An O atom (bonded to 1 In and 2 Zn; 3.31 Å from the defect) at an O vacancy (charge +2; the missing O was bonded to 2 Ga and 2 Zn; nearest metals Zn at 2.1 Å, Ga at 2.3 Å, Ga at 2.4 Å, Zn at 2.4 Å and Ga at 2.9 Å) in a-InGaZnO4 at a low density of 5.53 g/cm³ was studied in HSE06 on r2SCAN geometries (remark: such values missed their lab check; a learned potential made the glass), where its C_Q(¹⁷O) equals 5.60 MHz.